Q: What does B2GP-PLYP-D3(BJ)//ωB97X-D3(BJ) give for gaseous MoO(OMe)⁻ (triplet, anion of: methoxooxomolybdenum) (remark: the singlet is spin-contaminated, so the true gap is probably about twice this)?
A: The electronic energy of the singlet relative to the triplet is 0.28 eV.

Q: What does transition-state theory on r2SCAN+rVV10 give for the reaction HfCp(OMe)3 → C8H13HfO3* + H* (by C-H scission; HfCp(OMe)3 = (cyclopentadienyl)trimethoxohafnium) at a full inhibitor layer of (dimethylamino)trimethylsilane (bound by SiMe3(NMe2) → SiC5H14N* + ½ H2; 1.9 per nm²) on bare Ru(0001) surface (supercell area 1.57 nm², p_gas = 10 Pa) (remark: not checked against measurements; assumes that the H is carried off; the inhibitors move aside, over an unknown barrier; with estimated vibrations)?
A: The log10 of the net rate per site in s⁻¹, ignoring competing reactions (150 °C) is -10.3, the log10 of the net rate per site in s⁻¹, ignoring competing reactions (250 °C) is -9.5 and the log10 of the net rate per site in s⁻¹, ignoring competing reactions (350 °C) is -8.9.